At the r2SCAN+rVV10 shifted to the HSE06 gap level, Ba8P3NBr4 in R-3m shows a long-wavelength limit of the optical refractive index n_∞ of 2.29, a high-frequency relative permittivity of 5.26, a refractive index at a wavelength of 589 nm of 2.65, a double refraction at long wavelengths of 0.038, a 589 nm birefringence of 0.120 and an absorption threshold for vertical transitions at α = 1 μm⁻¹ of 1.83 eV.
At the r2SCAN+U shifted to the HSE06 gap level, Fr2KV3F12 in R-3 shows a long-wavelength limit of the optical refractive index n_∞ of 1.54, a high-frequency relative permittivity of 2.36, a refractive index at a wavelength of 589 nm of 1.56, a double refraction at long wavelengths of 0.038, a 589 nm birefringence of 0.031 and an Abbe value of 29.
According to r2SCAN shifted to the HSE06 gap, TlPb2TaO6 in C2/m, No. 12 has a long-wavelength limit of the optical refractive index n_∞ of 2.42, a high-frequency relative permittivity of 5.86, a refractive index at a wavelength of 589 nm of 2.53, a double refraction at long wavelengths of 0.070, a 589 nm birefringence of 0.087 and an absorption threshold for vertical transitions at α = 1 μm⁻¹ of 2.87 eV.
According to r2SCAN shifted to the HSE06 gap, Na3In3SnO8 in R-3m has a long-wavelength limit of the optical refractive index n_∞ of 1.82, a high-frequency relative permittivity of 3.32, a refractive index at a wavelength of 589 nm of 1.86, a double refraction at long wavelengths of 0.091, a 589 nm birefringence of 0.098 and an Abbe value of 31.